neutral complex [Co(SO3)(H2O)5] in water, octahedral, quartet, ligand bound by 1 O; ligand, in any protonation state: sulfite | B3LYP-D4/C-PCM with 12 explicit outer waters | mean bond length from Co to the ligand's O: 2.178 Å | mean bond length from Co to water: 2.142 Å | number of hydrogen bonds donated to the outer waters: 7 | number of hydrogen bonds accepted from the outer waters: 8